r2SCAN+U run on Co11O16 (C2/m) finished: maximum local moment m_max = 2.72 μB, magnetic polarization J = 0.67 T, absolute value of the spin polarization at EF = 100 %, ferromagnetic stabilization energy relative to the lowest competing magnetic order = 460.3 meV per magnetic atom